Calculated properties

an In vacancy near the interface of Al2O3 on cation-terminated In0.5Ga0.5As(001), 9.3 Å into the In0.5Ga0.5As from interface 2, the lower cation-terminated (001) face of In0.5Ga0.5As against Al2O3, at a site bonded to 4 As by HSE06 hybrid DFT (remark: one site in one model; shallow levels aren't counted; the defect moves or rebonds away from this site) -> most stable defect charge state with the Fermi energy at the valence-band maximum of In0.5Ga0.5As 3 e, thermodynamically stable charge state at E_F = E_CBM in In0.5Ga0.5As -2 e